First-principles data

| formula | space group | case | method | remark | result |
|---|---|---|---|---|---|
| diamond (carbon) | - | Ge substitutional adjacent to a Be substitutional, charge -1, spin 1/2, about C3v symmetry, nucleus: Be with 3 C at 1.61 Å and 1 Ge at 1.88 Å, part of the defect, 1.88 Å from the atom with the most spin | DFT-HSE06 | - | A_iso(⁹Be) -22.6 MHz; ⁹Be anisotropic hyperfine parameter b (A∥ = a + 2b) -4.52 MHz; e²qQ/h (⁹Be) 1.92 MHz; ηQ 0.00; net unpaired spin inside the atomic Voronoi polyhedron 0.208 electrons; l = 0 projected spin population in the atom's PAW sphere 0.017 electrons |
| beta-Ga2O3 | C2/m | Be on Ga's site next to Zr on Ga's site, charge +1, spin 1/2, on the Ga site with 4 O at a mean 1.84 Å and the Ga site with 6 O at a mean 2.00 Å, about C1 symmetry, nucleus: Be with 4 O at 1.60 to 1.87 Å, part of the defect, 1.87 Å from the atom with the most spin | DD-PBE0 on HSE06 geometries | - | A_iso(⁹Be) 2.71 MHz; ⁹Be anisotropic hyperfine parameter b (A∥ = a + 2b) -1.20 MHz; e²qQ/h (⁹Be) 1.00 MHz; net unpaired spin inside the atomic Voronoi polyhedron -0.006 electrons |
| 4H-carborundum | P63mc | interstitial O atom adjacent to a substitutional Be impurity at the Si site, 4H polytype, charge -1, spin 1/2, on the quasi-cubic site of Si, about Cs symmetry, nucleus: Be with 1 O at 1.78 Å and 3 C at 1.82 to 1.92 Å, part of the defect, 2.47 Å from the atom with the most spin | DFT-HSE06 | - | A_iso(⁹Be) -1.21 MHz; ⁹Be anisotropic hyperfine parameter b (A∥ = a + 2b) -0.63 MHz; e²qQ/h (⁹Be) 1.39 MHz; ηQ 0.52; net unpaired spin inside the atomic Voronoi polyhedron 0.004 electrons; l = 0 projected spin population in the atom's PAW sphere 0.001 electrons |
| ZB gallium monoarsenide | - | As monovacancy adjacent to a substitutional Be impurity at the Ga site, charge -1, spin 1/2, about Cs symmetry, nucleus: Be with 3 As at 2.20 to 2.21 Å, part of the defect, 4.31 Å from the atom with the most spin | DD-PBE0 on HSE06 geometries | this charge is never the stable one | A_iso(⁹Be) -0.06 MHz; ⁹Be anisotropic hyperfine parameter b (A∥ = a + 2b) -0.08 MHz; e²qQ/h (⁹Be) 1.68 MHz; net unpaired spin inside the atomic Voronoi polyhedron 0.003 electrons |
| h-boron nitride | P63/mmc | substitutional C impurity at the N site adjacent to a substitutional Be impurity at the B site, at the measured lattice, charge 0, spin 1, about C2v symmetry, nucleus: Be with 2 N at 1.51 Å and 1 C at 1.76 Å, part of the defect, 1.76 Å from the atom with the most spin | DFT-HSE06 | the ground state is unsure | A_iso(⁹Be) -5.57 MHz; ⁹Be anisotropic hyperfine parameter b (A∥ = a + 2b) -3.05 MHz; e²qQ/h (⁹Be) -2.71 MHz; ηQ 0.44; net unpaired spin inside the atomic Voronoi polyhedron 0.180 electrons; l = 0 projected spin population in the atom's PAW sphere 0.008 electrons |
| wurtzite aluminium nitride | P63mc | Al monovacancy adjacent to a substitutional Be impurity at the Al site, charge -1, spin 3/2, about Cs symmetry, nucleus: Be with 4 N at 1.76 to 1.83 Å, part of the defect, 1.76 Å from the atom with the most spin | PBEsol on HSE06 geometries | a state with opposed spins is lower; the ground state is unsure | A_iso(⁹Be) 1.09 MHz; ⁹Be anisotropic hyperfine parameter b (A∥ = a + 2b) -0.30 MHz; e²qQ/h (⁹Be) -0.20 MHz; net unpaired spin inside the atomic Voronoi polyhedron -0.002 electrons |